## monoclinic YLu2F3Br6 [No. 12], uniaxial strain ε = +0.5% along [001]
CAM-B3LYP+SOC results
calculated minimum direct energy gap: 8.075 eV

## monoclinic Ga2S3 [No. 9], (001) biaxial strain, ε∥ = +2.4%, ε⊥ = 0
DFT (r2SCAN) results
lowest zone-center optical phonon frequency (negative if imaginary): 74.50 1/cm
average high-frequency dielectric constant: 5.307
directionally averaged long-wavelength refractive index: 2.304
measured: unstrained Ga2S3 (γ, F-43m): electronic permittivity = 5.8 (298 K, infrared reflectivity)